First-principles data

Calculations on NiAs-type NbS (-2.25% uniaxial strain along [11-20]) with PBEsol yield a N(E) within ~0.2 eV of EF of 0.646 states/eV per atom, a ⟨vF⟩ of 5.311 10⁵ m/s, a strain energy Es of 3.472 meV atom⁻¹ and a tension-positive uniaxial stress of -3.649 GPa. Calculations on Ta₅Mn₄Ni intermetallic (P4/mmm) with LDA yield a N(E) within ~0.2 eV of EF of 0.601 states/eV per atom. With r2SCAN, we obtain for CrRu2Rh6 (C2/m) (-1.2% biaxial strain in the (001) plane) a N(E) within ~0.2 eV of EF of 1.035 states/eV per atom, a strain energy Es of 7.499 meV atom⁻¹ and an average in-plane stress (tensile positive) of -7.603 GPa. With r2SCAN, we obtain for SnAu₂SbBi₂ (Cm) a N(E) within ~0.2 eV of EF of 0.306 states/eV per atom. Calculations on La₂AgAuSn₄ intermetallic (Amm2) (on the lattice of La2AgAuGa4) with r2SCAN+rVV10+SOC yield a N(E) within ~0.2 eV of EF of 0.408 states/eV per atom. With PBEsol+D3(BJ), we obtain for AlAu₂BO₄ (I4̄) a N(E) within ~0.2 eV of EF of 0.463 states/eV per atom. With optB88-vdW, we obtain for Ti₂Cu₃Ni intermetallic (Cmmm) a N(E) within ~0.2 eV of EF of 1.163 states/eV per atom. With WC, we obtain for Mg₂Au₂Ga intermetallic (Immm) a N(E) within ~0.2 eV of EF of 0.279 states/eV per atom.